First-principles data

With transition-state theory on optB88-vdW//r2SCAN+rVV10, we obtain for the reaction [C4H9S]* + SiH3(NSi2H6) → NSi2H6* + [C4H9S]SiH3 at a full inhibitor layer of butanethiol (bound by BuSH → C4H9S* + ½ H2; 5.6 per nm²) on bare TiN(100) (1.78 nm² cell, gas at 10 Pa) (remark: not checked against measurements; from a constrained structure, not a true saddle; the reference layer relaxed to a lower form; with estimated vibrations) a Arrhenius activation energy of the reaction from the adsorbed state (250 °C) of 4.78 eV, a log10 of the rate constant of the reaction from the adsorbed state in s⁻¹ (250 °C) of -37.6 and a log10 of the reaction probability per collision (250 °C) of -50.3.
Calculations on the reaction WCl4* + H2 → WHCl3* + HCl on non-crystalline SiO2 with 4.1 OH nm⁻², on which O-H* + WCl5 → O-WCl4* + HCl has taken place (10 Pa gas pressure, 1.45 nm² cell) with transition-state theory on rev-vdW-DF2//r2SCAN+rVV10 (remark: not checked against measurements; one patch of a glass that a learned potential made; the precursor's own reaction is doubtful; the saddle may be that of another motion; the slab has a lower form) yield a Arrhenius activation energy of the reaction from the adsorbed state (250 °C) of 0.93 eV, a log10 of the rate constant of the reaction from the adsorbed state in s⁻¹ (250 °C) of 2.4, a log10 of the reverse rate constant in s⁻¹ (250 °C) of 12.7 and a log10 of the reaction probability per collision (250 °C) of -11.7.
Calculations on the reaction [C6H5N]H* + HfCl4 → [C6H5N]HfCl3* + HCl at a full inhibitor layer of aniline (bound by aniline → C6H6N* + ½ H2; 2.7 per nm²), less one molecule per cell, on bare W(110) (1.48 nm² cell, gas at 10 Pa) with transition-state theory on rev-vdW-DF2//r2SCAN+rVV10 (remark: not checked against measurements; from a constrained structure, not a true saddle; with estimated vibrations) yield a Arrhenius activation energy of the reaction from the adsorbed state (250 °C) of 1.11 eV, a log10 of the rate constant of the reaction from the adsorbed state in s⁻¹ (250 °C) of 2.4 and a log10 of the reaction probability per collision (250 °C) of 0.0.
Calculations on the reaction [C6H12BO2]* + Ru(tmm)(CO)3 → [C6H12BO2]Ru(tmm)(CO)2* + CO (Ru(tmm)(CO)3 = tricarbonyl(trimethylenemethane)ruthenium) at a full inhibitor layer of pinacolborane (bound by HBpin + H* → BC6H12O2* + H2; 1.7 per nm²) on a-Si3N4 with 4.3 NH2/nm² and 4.3 NH/nm² (10 Pa gas pressure, 1.16 nm² cell) with transition-state theory on r2SCAN+rVV10 (remark: not checked against measurements; its edge-sharing tetrahedra may be unusually reactive; one patch of a glass that a learned potential made; the slab has a lower form; with estimated vibrations) yield a Arrhenius activation energy of the reaction from the adsorbed state (250 °C) of 2.15 eV, a log10 of the prefactor of the reaction from the adsorbed state in s⁻¹ (250 °C) of 13.5, a log10 of the rate constant of the reaction from the adsorbed state in s⁻¹ (250 °C) of -7.3, a log10 of the reverse rate constant in s⁻¹ (250 °C) of 8.7 and a log10 of the reaction probability per collision (250 °C) of -20.5.